{"compound": "rhombohedral NaInSe2 (10-14)/tetragonal PZT 50/50 (110) [perovskite (100)] interface", "method": "r²SCAN+rVV10", "W_sep [J m-2]": 1.05, "shortest interatomic distance across the interface [Å]": 2.42, "interface dipole potential [eV]": 0.10}